First-principles data

r2SCAN predicts that NaSbF6 (Fm-3m) (gap: HSE06, wavelength: 589, thickness: 500) has a calculated Kane energy parameter of the lowest vertical band-to-band transition of 0.00 eV.